At the HSE06 on r2SCAN geometries level, an extra Ni atom in amorphous MgAl2O4 (Fermi level at mid-gap) (remark: not checked against measurements; a learned potential made the glass) shows an energetically favoured charge state of 1 e.

At the DFT (r2SCAN) level, Br trapped at a vacancy of W in WC (#187) (Br coordination: 6 C + 2 W, vacancy E_f included, Br ref.: HBr with H2 evolved, W ref.: pure element) (remark: not checked against measurements) shows a solution energy E_sol excluding zero-point energy of 10.07 eV and a ZPE-corrected solution energy of 10.07 eV.